DFT results

According to WC, Ru₂Ge₃ [No. 164] (remark: doubtful: it includes the strain energy of another functional's geometry) has an energy of formation of -0.13 eV per atom.
According to DFT-PBE, Ta₂Si [No. 140] (+1.5% (100) biaxial strain) has a density of states within about 0.2 eV of the Fermi level of 0.548 states/eV per atom.
According to AM05, wurtzite GaAs [No. 186] (remark: doubtful: it includes the strain energy of another functional's geometry) has an energy relative to the zinc blende structure of 10.81 meV/atom.
At the DFT-PBEsol level, CdZnS2 [P3m1] (+2% biaxial strain in the (0001) plane) shows a computed band gap of 1.33 eV.